Calculated properties

[GGA-PBEsol] Cu4 Na1 O12 Te2 Tl3 [C2/m], Pb-on-Tl substitution (site 2 of 2), 1 of 6 replaced (remark: not the ground state): calculated energy of the lowest unoccupied state relative to the highest occupied state = 0.000 eV
[DFT-LDA] As5 Ga2 In5 P2 [Cm], S-on-P substitution (next to 1 Ga and 3 In), 1 of 6 replaced: calculated energy of the lowest unoccupied state relative to the highest occupied state = 0.000 eV
[BEEF-vdW] Cd4Hg2SSe5 [R3]: calculated energy of the lowest unoccupied state relative to the highest occupied state = 0.182 eV
[HSE] LiC2HO2 [P-1], N-on-C substitution (next to 1 H), 1 of 12 replaced: calculated energy of the lowest unoccupied state relative to the highest occupied state = 2.031 eV, net spin magnetic moment per cell = 1 μB, largest local spin magnetic moment μ_spin = 0.296 μB
[r2SCANh] wakefieldite (yttrium vanadate), Re-on-Y substitution, 1 of 8 replaced: calculated energy of the lowest unoccupied state relative to the highest occupied state = 1.779 eV, net spin magnetic moment per cell = 4 μB, largest local spin magnetic moment μ_spin = 1.679 μB
[DFT-LDA] As2 Ga1 In5 P4 [P-4m2], Ge-on-In substitution (next to 2 As and 2 P), 1 of 10 replaced: calculated energy of the lowest unoccupied state relative to the highest occupied state = 0.000 eV
[GGA-PBEsol] Cd1 Ga4 Sb4 Se1 [Cm], I-on-Se substitution, 1 of 4 replaced: calculated energy of the lowest unoccupied state relative to the highest occupied state = 0.000 eV
[DFT-LDA] Sn3Ge5SeTe7 [P1], P substituting for Te (site 2 of 7), 1 in 14: calculated energy of the lowest unoccupied state relative to the highest occupied state = 0.000 eV